Calculated properties

Formula	Space group	System	Functional	Remark	Result
cubic gallium(III) phosphide	-	Mn-on-Ga substitution	DD-RSH-CAM	this method missed its lab check	highest stable charge 0.00 e; lowest stable charge -1 e
Fe	Im-3m	B trapped at a vacancy, ferromagnetic, B next to 14 Fe, including the vacancy's formation, B taken from α-rhombohedral B	PBEsol on rescaled RPBE geometries	not checked against measurements	solution energy (without zero-point energy) 0.62 eV
reaction Rh(MeCp)(chd)* → Rh(MeCp)* + chd* on Rh(211) precovered with 11.2 H per nm²	-	1.78 nm² cell, chd: 1,3-cyclohexadiene	harmonic transition-state theory on optB88-vdW//rev-vdW-DF2	the same calculation in rev-vdW-DF2 missed its lab check on clean surfaces' barriers; an adsorbate's ring lies on the surface, and has nearly left its metal; DFT didn't follow the whole path; an earlier saddle may be higher; may be too fast, as any rise to the separated fragments isn't counted	log10 of the forward rate constant in s⁻¹ (200 °C) 3.7; log10 of the forward rate constant in s⁻¹ (300 °C) 5.2; log10 of the forward rate constant in s⁻¹ (400 °C) 6.3
reaction Ta(NH3)Cp2* → TaCp2* + NH3* on N-terminated ε-TaN(10-11)	-	-	harmonic transition-state theory on optB88-vdW//rev-vdW-DF2	the same calculation in rev-vdW-DF2 missed its lab check on barriers	log10 of the forward rate constant in s⁻¹ (200 °C) 7.5; log10 of the forward rate constant in s⁻¹ (300 °C) 8.7; log10 of the forward rate constant in s⁻¹ (400 °C) 9.6; log10 of the backward rate constant in s⁻¹ (300 °C, per site at unit coverages) -1.6
V_O with added N near the a-SiO$_2$/a-InGaZnO$_4$ interface (model 2)	-	0.5 Å into the amorphous InGaZnO4 from interface 2	DFT-HSE06	one site in one model; shallow levels aren't counted; includes a wider rearrangement of the stack; a more oxidized form may be more stable; a charge that is stable in HSE06 wasn't tried in r2SCAN	stable charge with the Fermi level at the VBM of amorphous InGaZnO4 5 e
GaN(10-10), with one NH2 on each top Ga and one H on each top N	-	band of the symmetric N-H stretch of weakly hydrogen-bonded NH2 bonded to Ga (one mode per cell) at the reacting site after the step N-H* + HfCl4 → N-HfCl3* + HCl, 1.0 nm² cell	r2SCAN+rVV10	the product may have lower forms	mean length of the stretching bonds 1.016 Å; Cartesian force constant between the bond's two atoms (along the bond) 40.5 eV/Å²; hydrogen-bond length from H to Cl 2.68 Å
isolated (0001)-oriented La$_2$O$_3$ film with 4 cation layers, taken from the hexagonal P-3m1 structure	-	indexed on a 3.9 × 3.9 × 6.1 Å cell, 2×2 cell, with 3 NH3 taken up on each face per 53 Å² cell	r2SCAN+rVV10	the same calculation in HSE06 missed its lab check; sensitive to the arrangement of H; the k-mesh can miss a band edge	ionisation energy (from the bulk band edge, mean of both faces) 3.88 eV
wurtzite aluminum nitride	-	pair made of a Sc-on-Al substitution and a Zr-on-Al substitution, charge 0, spin 1/2, about C1 symmetry, nucleus: Zr with 4 N at 2.04 to 2.12 Å, part of the defect and with the most spin	PBEsol on HSE06 geometries	-	net spin on the atom (in its Voronoi cell) 0.295 electrons
pristine aluminum (111) substrate	-	C atom (in C6O5W; bonded to O and W; one of 5 alike) of reacted W(CO)6 (split into C6O5W (on Al) and O (on Al)), coverage 0.91 per nm²	r2SCAN ΔSCF on r2SCAN+rVV10 geometries	its lab check passed, but had no case like this; other products may be lower	core-level C 1s binding energy (from the Fermi level, calibrated to one measured line) 286.04 eV
hafnium dioxide	Pca2$_1$, #29	pair made of a Mg-on-Hf substitution and a Mg-on-Hf substitution, charge -1, spin 1/2, about C1 symmetry, nucleus: O with 1 O at 1.33 Å, 2 Mg at 2.25 to 2.30 Å and 1 Hf at 2.50 Å, 1.33 Å from the atom with the most spin	PBEsol on HSE06 geometries	this charge is never the stable one; the electron may be partly the host's own; the sign means little, as η is near 1	quadrupole coupling eQVzz/h of ¹⁷O 14.2 MHz
Y$_2$O$_3$(111) (bixbyite, clean surface)	-	Cl atom (bonded to 3 Y of the surface) of reacted HCl (split into Cl (on Y) and H (on O)), coverage 0.52 per nm²	r2SCAN+rVV10	other products may be lower	shortest bond length Cl-Y (to the surface) 2.86 Å; longest bond length Cl-Y (to the surface) 3.02 Å; height above the adsorbate-free surface's top heavy atom 0.9 Å
α-cristobalite SiO$_2$(101) surface carrying 4.9 Si-H per nm²	-	surface Si atom (bonded to 3 O, and to O of the adsorbate; 0.5 Å below the adsorbate-free surface's top heavy atom) beside reacted acetylacetone (enol) (turned into C5H9O2 (with H from the slab, on Si)), coverage 0.61 per nm²	r2SCAN on r2SCAN+rVV10 geometries	other products may be lower	Bader charge of Si (ground state) 3.23 e; Bader charge of Si (with the core hole, counting its charge) 3.49 e
Sr-site-substituted SrTiO$_3$ in the perovskite structure (4 Ba per 8 f.u.)	-	one quasi-random cell, (110) film at 0% biaxial strain, space group Cc, pseudocubic axes a ≤ b	DFT (LDA)	not checked against measurements; for one orientation of the dopants	lattice constant a 3.901 Å; lattice constant b 3.901 Å; lattice constant c 3.901 Å; volume per formula unit 59.38 Å³; mean bond angle at the anions that join octahedra 175.8 degrees
decomposition of SiH$_3$Cl* into SiH$_2$Cl* and H* over Si-terminated C54 TiSi$_2$(111) with CH$_3$CH(CH$_3$)O preadsorbed at 4.4 × 10¹⁴ cm⁻²	-	1.36 nm² cell	harmonic transition-state theory on rev-vdW-DF2	this method missed its lab check on clean surfaces' barriers; the surface itself rearranges; the layer rearranges into a lower form than its reference; an adsorbed state may be short-lived; the layer has a lower arrangement that the search missed; counts from the reactant's rearranged layer; the top may be too high, as its layer is in a higher form than the reactant's; the search may have missed a lower arrangement of the layer	log10 of the forward rate constant in s⁻¹ (200 °C) 6.1; log10 of the forward rate constant in s⁻¹ (300 °C) 6.9; log10 of the forward rate constant in s⁻¹ (400 °C) 7.4
diamond cubic silicon	-	pair made of substitutional Au and O in an interstitial position, in its lowest form at each charge	DFT-r2SCAN	-	relaxation volume (charge -1, Fermi level at the valence band top) 13.1 Å³; relaxation volume (charge -1, Fermi level at the conduction band bottom) 15.9 Å³; slope of the formation energy with tensile biaxial strain in the (001) plane (charge -1, Fermi level at the valence band top, minimum over orientations) -137 meV/%; slope of the formation energy with tensile biaxial strain in the (001) plane (charge -1, Fermi level at the valence band top, maximum over orientations) -27 meV/%; slope of the formation energy with tensile strain under uniaxial stress along [110] (charge -1, Fermi level at the valence band top, minimum over orientations) -130 meV/%; slope of the formation energy with tensile strain under uniaxial stress along [110] (charge -1, Fermi level at the valence band top, maximum over orientations) 27 meV/%
unsupported (100) nanosheet comprising 8 cationic layers of t-Hf$_{0.5}$Zr$_{0.5}$O$_2$ (P42/nmc)	-	indexed on a 3.6 × 3.6 × 5.2 Å cell, Hf and Zr in alternate planes, with 1 HF taken up on each face per 37 Å² cell	HSE06 on r2SCAN+rVV10 geometries	this method missed its lab check; it may have no barrier to the lower form; sensitive to the arrangement of H; only metastable; the k-mesh can miss a band edge	ionisation energy (from the bulk band edge, mean of both faces) 8.36 eV